Calculated properties

formula & space group & system & functional & remark & result \\
\hline
amorphous HfO2 with 6.7 F per nm² & - & surface Hf atom (bonded to 5 F and O, and to Cl of the adsorbate; 1.7 Å below the adsorbate-free surface's top heavy atom) beside reacted SiCl4 (split into Cl3Si (on O) and Cl (on Hf)), coverage 0.84 per nm² & HSE06 ΔSCF on r²SCAN+rVV10 geometries & its lab check passed, but had no case like this; one small patch, and a learned potential made the glass; the surface is metastable, as it has a lower form; its calibration, in a metal, may not carry over; other products may be lower; less sure for a transition metal in a compound & Hf 4f7/2 core ionization energy (relative to the vacuum level of the surface with no adsorbate, calibrated using one experimental peak) 23.09 eV \\
the aqueous cleavage of the Si-N bond of Si(NHSiH3)(OH)2-NHSiH3 (a cluster model of silicon nitride) by HF2⁻ with NH4⁺ & - & 3 further explicit waters, etchant at 1 mol/L, its parts already together, associative path & ωB97M-V/C-PCM//B3LYP-D4 & this method missed its lab check; ωB97M-V's Si-N barriers are far below those from measured etch rates & Gibbs free energy barrier at 25 °C (largest rise from the reactants or any preceding minimum) 56.3 kJ/mol; log10 of the pseudo-first-order Eyring rate constant per bond in s⁻¹ at 25 °C and 1 mol/L preassociated etchant 2.9 \\
Ti$_3$AlC(001)–amorphous HfO$_2$–Ti$_3$AlC(001) junction & - & O atom (bonded to 1 Ti at 2.04 Å and 2 Hf at 2.04 to 2.08 Å; 2.4 Å from the defect's centre; 2.2 Å into the amorphous HfO2 from the electrode's outer plane) at interstitial H (0.9 Å outside the electrode's outer plane) in a stack & LAK ΔSCF on r²SCAN geometries & atoms' shifts narrowly missed their lab check; one small model of the interface; the stack's own moments are left out; the oxide's binding energies are probably too high & O 1s BE (vs. E$_F$, calibrated to one measured line) 531.05 eV \\
exchange reaction In(C$_2$H$_5$)F$_2$(g) + Zn(C$_2$H$_5$)$_2$(g) → In(C$_2$H$_5$)$_2$F(g) + Zn(C$_2$H$_5$)F(g) & - & - & transition-state theory with Eckart tunneling on PW6B95-D3(BJ)//ωB97X-D3(BJ) & not checked against measurements; overstated, as the saddle lies below the reactants; the pair may be trapped as a complex & decadic logarithm of the reaction rate constant in cm³ per molecule per second at 100 °C in the high-pressure limit -9.8; decadic logarithm of the reaction rate constant in cm³ per molecule per second at 200 °C in the high-pressure limit -10.9; decadic logarithm of the reaction rate constant in cm³ per molecule per second at 300 °C in the high-pressure limit -11.8; decadic logarithm of the reaction rate constant in cm³ per molecule per second at 400 °C in the high-pressure limit -12.4 \\
clean (100) surface of germanium with p(2×2) ordering of buckled dimers & - & C atom (bonded to 3 H and C; 2.1 Å above the adsorbate-free surface's top heavy atom; one of 2 alike) of intact adsorbed AlEt3, 0.78 nm⁻² coverage & r²SCAN ΔSCF on r²SCAN+rVV10 geometries & not checked against measurements; at best metastable, as a reacted form is lower & carbon 1s core-electron binding energy shift (ΔCEBE) relative to the C site bonded to 3 H and one C in gaseous Al(C2H5)3 -1.41 eV; initial-state part of the C 1s binding-energy shift relative to C bonded to 3 H and C in gas-phase AlEt3 0.66 eV; final-state (screening) contribution to the C 1s binding-energy shift relative to C bonded to 3 H and C in gaseous AlEt3 -2.07 eV \\
cleavage of the Si–Si bond in the Si cluster model SiH(SiH$_3$)$_2$-SiH$_3$ by aqueous F⁻ & - & extra explicit waters: 2, etchant: 1 M, mechanism: associative & PBE0-D3(BJ)/SMD//B3LYP-D4 & this method missed its lab check & relative Gibbs energy of the pre-reactive complex (25 °C, separated reactants as zero) 33.4 kJ/mol; G$_{rel}$ of the 1st TS (forming Si–F bond, 25 °C, zero at separated reactants) 54.1 kJ/mol; ΔG(INT1, adduct) at 25 °C relative to separated reactants 47.4 kJ/mol; Gibbs free energy of TS2 (Si–Si bond cleavage) relative to the separated reactants at 25 °C 108.6 kJ/mol; ΔG of the second intermediate vs. separated reactants (bond broken, new group bound to the center, 25 °C) 89.7 kJ/mol; ΔG(TS3) vs. separated reactants (Si–O formation, H transfer, 25 °C) 105.0 kJ/mol \\
corundum (Al$_2$O$_3$) & - & defect pair of zirconium on the aluminum site and magnesium on the aluminum site, charge -1, spin 1/2, about C1 symmetry, nucleus: Mg with 6 O at 1.92 to 2.13 Å, part of the defect, 2.83 Å from the atom with the most spin & HSE06 & - & ²⁵Mg NQCC -4.48 MHz; η$_{EFG}$ 0.73; atomic spin population (Voronoi partitioning) 0.004 electrons \\
SiH$_3$SiHSiH$_3$ on Si-terminated PtSi(011) (cell axes b < a < c) pre-covered with 6.3 Cl/nm² & - & A = 1.58 nm² & rev-vdW-DF2 & - & Bader charge on the adsorbate (net) 0.31 e; work function change upon adsorption, ΔΦ 0.01 eV; largest harmonic frequency of the adsorbed species 2182 cm^-1 \\
hexagonal GaN & - & defect pair of lithium on the gallium site and iron on the gallium site, charge -1, spin 3, about Cs symmetry, nucleus: Ga with 4 N at 1.93 to 1.95 Å, 3.19 Å from the atom with the most spin, mean of 2 alike & r²SCAN on HSE06 geometries & a state with opposed spins is lower; not HSE06's ground state & ⁶⁹Ga quadrupole coupling constant 12.4 MHz; atomic spin population (Voronoi partitioning) 0.003 electrons \\
an O vacancy with added 2 H near the interface of HfO2 on Ge(001) & - & 0.4 Å into the amorphous HfO2 from interface 1, the upper (001) face of Ge against HfO2 & HSE06 & one site in one model; one charge is only metastable; the passivant doesn't stay bonded at the defect; an unsure charge correction; this method missed its lab check & Fermi energy relative to the Ge VBM at which charge states +3 and +2 are equally stable -0.30 eV \\
a free-standing (101) film of 6 cation layers cut from tetragonal (P42/nmc) ZrO2 & - & indexed on a 3.6 × 3.6 × 5.2 Å cell, with 2 H2O taken up on each face, doped with 2 Al for Zr and 1 O vacancy per 45 Å² cell, dopants in the middle layers & r²SCAN+rVV10 & not checked against measurements; the doped film is only metastable & average bond-vector change from doping in the 1-from-surface cation layer, both-face mean 0.17 Å; average bond-vector change from doping in the 2-from-surface cation layer, both-face mean 0.21 Å; average bond-vector change from doping in the 3-from-surface cation layer, both-face mean 0.42 Å \\
amorphous InGaZnO$_4$ with 6.9 OH/nm² & - & band of the rock of SiH2 bonded to two O (mixed with the skeletal bend at SiH2 bonded to two O; one mode per cell) at the reacting site after the step O-SiH2(NEt2)* + H2O → O-SiH2(OH)* + HNEt2 (earlier: SiH2(NEt2)2 binds at O-H and loses NEt2 as HNEt2), simulation cell of 1.2 nm² & PBEsol & not checked against measurements; one small patch, and a learned potential made the glass; the product may have lower forms & I$_{IR}$ per cell (E ⊥ surface) 34 km/mol \\
pre-reactive complex for the protonolysis reaction Hf(OH)Cl$_3$ + H$_2$O → Hf(OH)$_2$Cl$_2$ + HCl in the gas phase & - & S = 0 & r²SCAN-D4//ωB97X-D3(BJ) & not checked against measurements & ΔH(298 K) relative to separated reactants -65.4 kJ/mol \\
TiN(001)/m-HfO$_2$(010)/TiN(001) stack & - & added O atom (bonded to 5 Ti at 2.09 to 2.22 Å; 2.3 Å into the electrode from the electrode's outer plane) at interstitial O (2.3 Å into the electrode from the electrode's outer plane) in a stack & LAK ΔSCF on r²SCAN geometries & atoms' shifts narrowly missed their lab check; one small model of the interface; the stack has a lower, rebuilt form; includes a wider rearrangement of the stack; atoms move off their sites & O 1s BE (vs. E$_F$, calibrated to one measured line) 530.97 eV \\
NbB$_2$ & P6/mmm & aluminum diffusion via vacancies, substitutional on the Nb site, paired with V_Nb & optB86b-vdW on r²SCAN geometries & not checked against measurements & E$_b$(solute–vacancy), with E$_b$ > 0 for attraction 0.05 eV \\
ZrHfO$_4$ & Pc & carbon on the oxygen site, Hf2Zr2-coordinated O site (⟨d⟩ 2.19 Å), then after e⁻ capture a Hf2Zr2-coordinated O site (⟨d⟩ 2.19 Å), net magnetization 0 μB at charge +4, 1 μB at charge +3, charge +3 in a metastable form & r2SCAN & it has rearranged away from the named sites; the carrier changes its orbital on the way; from an extrapolated curve; such barriers missed their lab check, and real ones can be far lower & classical electron capture barrier at charge +4 from the configuration coordinate diagram 0.00 eV; nonradiative electron capture barrier in the Marcus approximation, charge state +4 before capture 0.01 eV \\
monoclinic ZrO2 & P21/c & Ca on Zr's site next to Ge on Zr's site, charge -2, atom: O with 1 Ge at 1.82 Å, 1 Zr at 2.10 Å and 1 Ca at 2.34 Å, 1.8 Å from the defect & PBEsol ΔSCF on r²SCAN geometries & such values missed their lab check & O 1s XPS chemical shift vs. the equivalent site in the defect-free crystal -0.54 eV; O 1s core-level binding energy shift relative to the average over O sites in the perfect crystal -0.76 eV \\
H at an interstitial site in amorphous In-Ga-Zn oxide (In:Ga:Zn = 2:1:1 at. ratio) & - & realization no. 3 of the 171-atom cell, electron chemical potential at the CBM, atomic reference ½H$_2$ & HISS & a learned potential made the glass; the activation energy is too high, to judge by measurements & formation energy of the most stable site plus percolation barrier for migration, charge +1 0.51 eV \\
the reaction RhCp(CO)2* → Rh(cyclo[CCHCHCHCH])(CO)2* + H* on Rh(211) precovered with 7.9 O per nm² & - & 1.78 nm² cell & rev-vdW-DF2 & the layer rearranges into a higher form than its reference, and a lower one may exist & length of the breaking C-H bond in the transition state 1.69 Å; imaginary frequency of the transition state (magnitude, rigid slab) 638 cm^-1; q$_{Bader}$(ads) at the TS -0.09 e; ΔE$_{ZPE}$‡ for the forward reaction -0.10 eV \\
bare Al(111) surface & - & ordered monolayer of the thiol C11H24S (R-SH → RS* + ½ H2, R = undecyl), 3.63 molecules/nm², 1 per cell & r²SCAN+rVV10 on rev-vdW-DF2 geometries & not checked against measurements; a thicker slab binds a little more weakly & ΔE$_{rxn}$ per molecule (vs uncoated surface + gas, negative if favourable) -2.07 eV \\
MFM capacitor at 0 V (ferroelectric: tetragonal P4mm PbZr$_{0.5}$Ti$_{0.5}$O$_3$ (001), both electrodes: Ni (001)) & - & 16 cation planes thick, ending in (Zr,Ti)O2 below and PbO above, ordered alloy, fcc Ni strained to fit the film, single domain & r²SCAN+rVV10 & not checked against measurements & minimum in-plane principal strain applied to the electrode to match the film (positive for tension) 2.8 %; max. principal electrode strain for lattice matching to the film (tensile > 0) 2.8 % \\
a-Si$_2$N$_2$O with 1.7 NH$_2$/nm², 3.4 OH/nm² and 3.4 NH/nm² & - & I atom (bonded to Hf; accepting an H bond from N; one of 3 alike) of intact adsorbed HfI4, 0.85 nm⁻² coverage & PBEsol ΔSCF on r²SCAN+rVV10 geometries & its lab check passed, but had no case like this; one small patch, and a learned potential made the glass; the surface is metastable, as it has a lower form; a bond of the surface opens & I 3d5/2 core ionization energy (relative to the vacuum level of the surface with no adsorbate, calibrated using one experimental peak) 623.82 eV \\
α-cristobalite SiO$_2$(101) surface with 4.9 NH$_2$/nm² & - & band of the N-H stretch of weakly hydrogen-bonded NH2 bonded to Hf and Si (the lower in wavenumber of 2 such; one mode per cell) at the reacting site after the step N-H* + Hf(NEtMe)4 → N-Hf(NEtMe)3* + HNEtMe, simulation cell of 1.6 nm² & rev-vdW-DF2 & such values missed their lab check in r2SCAN+rVV10; one of several forms of this termination; the product may have lower forms & vibrational frequency in the harmonic approximation 3160 cm^-1 \\
Cu & Fm$\bar{3}$m & substitutional Co-Mn pair (both on Cu sites), supercell of 108 sites, pair 3.57 Å apart on sites 3.57 Å apart with 4 host neighbours in common, moments aligned parallel & r2SCAN & - & shortest manganese-copper distance 2.56 Å; off-center displacement of Mn 0.00 Å \\
the reaction (CH3)2NNH2* → N(CH3)2* + NH2* on Ru(0001) precovered with 5.9 CH3 per nm² & - & 1.02 nm² cell & RPBE//rev-vdW-DF2 & any barrier to entering the layer is left out & transition-state energy relative to the gas-phase reactant 1.08 eV \\
HCN* → CN* + H* on Al/Cu-terminated θ-CuAl$_2$(101) & - & - & r²SCAN+rVV10//rev-vdW-DF2 & the same calculation in rev-vdW-DF2 missed its lab check; a much lower path may exist & activation energy from the adsorbed reactant 1.38 eV; transition-state energy relative to the gas-phase reactant -0.17 eV \\
shorted FeCAP made of (001)-oriented Pca21 Hf$_{0.5}$Zr$_{0.5}$O$_2$ and Mo(110) electrodes & - & 8 cation planes thick, ordered alloy, bcc Mo strained to fit the film, abrupt single-domain model, polarization counted from cubic fluorite, with 1/2 O removed and 1/2 N added for each outermost cation at its top interface, at the top electrode & LDA on r²SCAN+rVV10 geometries & the same calculation in r2SCAN+rVV10 missed its lab check; includes any change in the interface's bonding & switching-induced shift of the electron injection barrier (P away from minus toward the electrode) 0.01 eV \\
OsSi & Pm$\bar{3}$m & isolated [100] nanowire with a diameter of 1.15 nm, made, periodic Os$_{12}$Si$_{12}$ cell of 24 atoms, current parallel to the wire, at 300 K & r2SCAN & not checked against measurements; magnetic here, unlike the bulk, perhaps spuriously; another spin state competes; another spin state is nearly tied, and may conduct very differently & conductance in the ballistic limit (Fermi energy shifted by -0.2 eV) 10.1 G₀; conductance in the ballistic limit (Fermi energy shifted by -0.1 eV) 10.7 G₀; conductance in the ballistic limit (Fermi energy shifted by +0.1 eV) 10.7 G₀; conductance in the ballistic limit (Fermi energy shifted by +0.2 eV) 10.6 G₀ \\
reaction of H$_3$O⁺(aq) with the WO$_3$ model cluster WO$_2$(OH)-OWO$_2$OH that hydrolyzes the W–O bond & - & microsolvated with 1 extra H2O, 1 mol·L⁻¹ etchant, hydrolysis mechanism & ωB97M-V/SMD//B3LYP-D4 & this method missed its lab check; in ωB97M-V/SMD it lies below a neighboring minimum, so is no barrier from that side; includes the metal's uptake of water; the metal may hold too few waters; with so few waters the separated reactants lie too high, so the etchant seems too reactive; forms with a further bridge, which can be much lower, were left out & ΔG$_{TS}$ relative to the free reactants for W–O bond scission at 25 °C 42.9 kJ/mol \\
near-interface O vacancy complexed with 2 H atoms at o-Hf$_{0.5}$Zr$_{0.5}$O$_2$(100)/a-SiO$_2$ & - & 1.8 Å from interface 1, on the orthorhombic Hf$_{0.5}$Zr$_{0.5}$O$_2$ side & HISS & one site in one model; the defect moves or rebonds away from this site; the passivant doesn't stay bonded at the defect; not checked against measurements & binding energy (positive if bound) relative to 2 free H atoms (Fermi level at the VBM of orthorhombic Hf0.5Zr0.5O2) 11.50 eV; binding energy (positive if bound) relative to 2 free H atoms (Fermi level at mid-gap of orthorhombic Hf0.5Zr0.5O2) 5.05 eV \\
substitutional Ag on the Ru site at the Σ3 (111)[1$\bar{1}$0] symmetric tilt grain boundary of CsCl-type RuAl & - & Ru substitutional site, 2.6 Å off the boundary plane, 1 solute/0.62 nm² & r2SCAN & not checked against measurements & solute segregation energy, referenced to a substitutional site in bulk RuAl (negative values favour segregation) 0.30 eV \\
InSb (F-43m) with Te on 6.25% of the Sb sites (9.0×10²⁰ cm⁻³) & - & periodic array of neutral dopants, at the undoped r2SCAN+rVV10 lattice, no spin-orbit coupling & LAK on r²SCAN geometries & not checked against measurements & band velocity renormalization v/v$_{undoped}$ at the Fermi surface (corrected for Brillouin-zone folding) 0.98; Bloch spectral weight of the unfolded band at the Fermi level E$_F$ 95 %; Te character of the band at the Fermi surface 4.2 %; projected weight of the undoped band on the atom to be replaced, at the Fermi surface 3.1 % \\